First-principles data

- boron interstitial solute in the (112)[1-10] symmetric tilt grain boundary of the θ-CuAl2 phase, solute coverage of one atom per 0.83 nm²: RPBE (remark: not checked against measurements; the fracture surfaces are metastable) free-surface minus interface segregation energy per solute atom (Rice-Wang, negative = embrittling), with the most stable site on either fracture surface -0.30 eV
- free-standing (0001) film of 2 cation layers cut from hexagonal (P-3m1) La2O3, indexing cell: 3.9 × 3.9 × 6.1 Å, adsorbates: none: one-shot HSE06 on r2SCAN+rVV10 orbitals and geometries (remark: this method missed its lab check; the k-mesh can miss a band edge) ionization energy from the bulk VBM averaged over both surfaces 6.76 eV
- clean (110) surface of AlAs, reaction SiH4(g) → SiH3* + H* (dissociative adsorption; SiH3 goes to the As atom and H to the Al atom) at two bonded surface atoms (bare Al and bare As), slab area 1.36 nm² per cell: transition-state theory on RPBE//r2SCAN+rVV10 (remark: r2SCAN+rVV10 missed its lab check on barriers) log10(r/s⁻¹) per free site from the gas at 1 Torr and 400 °C -5.0, log10(r/s⁻¹) per free site from the gas at 1 Torr and 550 °C -3.6, log10(r/s⁻¹) per free site from the gas at 1 Torr and 700 °C -2.7
- monoclinic HfO2(010) between TiN(001) electrodes with 3.7 more O per nm², Ti atom (bonded to 2 O at 1.91 to 2.51 Å and 5 N at 2.11 to 2.40 Å; bonded to the added O; 0.3 Å outside the electrode's outer plane) at interstitial O (2.0 Å into the monoclinic HfO2(010) from the electrode's outer plane) in a stack: PBEsol ΔSCF on r2SCAN geometries (remark: atoms' shifts narrowly missed their lab check; one small model of the interface; includes a wider rearrangement of the stack) Ti 2p core-level shift (CLS) referenced to the same atom in the defect-free cell 0.45 eV, Ti 2p initial-state shift referenced to the same atom without the defect 0.45 eV, Ti 2p chemical shift due to final-state effects, relative to the same atom in the defect-free system 0.00 eV
- SiOCH model surface of methylated a-SiO2 (2.8 Si-CH3/nm², 1.4 OH/nm²), reaction O-[C3H9Si]* + Ta(NMe2)5 → O-Ta(NMe2)4* + [C3H9Si]NMe2 (Ta(NMe2)5 = pentakis(dimethylamido)tantalum) at a full inhibitor layer of (dimethylamino)trimethylsilane (bound by SiMe3(NMe2) + H* → SiC3H9* + C2H7N; 0.7 per nm²), simulation cell cross-section 1.45 nm²: HSE06-D3(BJ)//r2SCAN+rVV10 (remark: not checked against measurements; one patch of a glass that a learned potential made; the separated products may be too high; the slab may have a lower form) ΔEr for non-interacting reactants going to non-interacting products -0.52 eV
- Rh(111) (clean surface), Mo atom (in ClMoO2; bonded to 2 O and Cl, and to Rh of the surface) of the adsorbed product of the step MoO2Cl2 → MoO2Cl* + Cl*, adsorbed at a surface density of 1.01 × 10¹⁴ per cm²: RPBE ΔSCF on r2SCAN+rVV10 geometries (remark: its lab check passed, but had no case like this; its calibration, in a metal, may not carry over; the product may have lower forms; less sure for a transition metal in a compound) Mo 3d5/2 BE (vs. EF, one-point calibration to experiment) 229.42 eV
- loss of one O atom from adsorbed WOCl2 to the surface, forming WCl2* and O*, on Si-terminated WSi2(112) in the tetragonal phase: r2SCAN+rVV10//rev-vdW-DF2 (remark: this method puts whole depositions too far uphill; the surface itself rearranges) reaction energy relative to isolated adsorbed species, without coadsorbate interactions -0.64 eV
- NO adsorbed on the clean W(110) surface, molecularly adsorbed at 0.88 per nm²: rev-vdW-DF2 (remark: at best metastable, as a reacted form is lower in r2SCAN+rVV10) shortest O-W bond length between adsorbate and surface 1.97 Å
- the aqueous equilibrium C2HO4⁻ ⇌ C2O4²⁻ + H⁺, ligand, in any protonation state: oxalate: ωB97M-V/C-PCM//B3LYP-D4 with no outer waters and a literature proton hydration energy (remark: the same calculation in ωB97M-V/SMD missed its lab check) pKa (25 °C) 12.3
- Ru(0001) with a terrace Cl coverage of 4.0 nm⁻², etch step *RuCl2 + *Cl → RuCl3(g) (the Ru is an adatom, and takes Cl from the terrace), 1.01 nm^2 surface supercell: r2SCAN+rVV10 (remark: other bonds change too; the open-shell product is less sure) zero-point energy correction to the reaction energy, products separated -0.05 eV
- NH2/NH-terminated β-Si3N4(0001) (6.0 NH2 nm⁻², 6.0 NH nm⁻²), band of the rock of NH2 bonded to Si (2 modes per cell) at the reacting site before the step N-H* + SiMe2(NMe2)2 → N-SiMe2(NMe2)* + HNMe2, supercell cross-section 1.5 nm²: DFT (PBEsol) (remark: such values missed their lab check in r2SCAN+rVV10; less sure, as it couples to atoms that were held) intensity-weighted band center in the harmonic approximation 882 1/cm
- a-WO3 with 4.1 OH/nm² (W native oxide model), reaction Hf(NMe2)4 → HfC8H24N4(H2)* (in which the surface's O-H bond parts, with what it took from the surface in brackets; Hf(NMe2)4 = tetrakis(dimethylamido)hafnium) at a full inhibitor layer of (dimethylamino)trimethylsilane (bound by SiMe3(NMe2) + H* → SiC3H9* + C2H7N; 2.7 per nm²), 1.46 nm² slab cell, gas phase at 10 Pa: transition-state theory on optB88-vdW//r2SCAN+rVV10 (remark: not checked against measurements; a higher saddle may lie on the way; from a constrained structure, not a true saddle; one patch of a glass that a learned potential made; with estimated vibrations) log k (base 10, k in s⁻¹) for the surface reaction from the adsorbed state at 250 °C -21.3